DFT results

HSE06 (partly with r2SCAN force constants) + T-matrix and Boltzmann transport run on 4H-SiC, Al at an interstitial site, 4H, q = +3, n_def = 1×10²⁰ cm⁻³, without phonon-carrier scattering, isotropic average (remark: the same calculation in r2SCAN missed its lab check on dopants that give free carriers; the defect's scattering is probably a little low) finished: reduction of the lattice thermal conductivity at 300 K = 40 %, added thermal resistivity at 300 K = 1.4 m K/kW
HSE06 (partly with r2SCAN force constants) + T-matrix and Boltzmann transport run on diamond (C), substitutional Ir dopant, q = +1, n_def = 1 × 10²⁰ cm⁻³, no scattering by free carriers (remark: the same calculation in r2SCAN missed its lab check on dopants that give free carriers; from a small supercell, whose images affect the defect strongly) finished: reduction of the lattice thermal conductivity at 300 K = 80 %, added thermal resistivity at 300 K = 1.6 m K/kW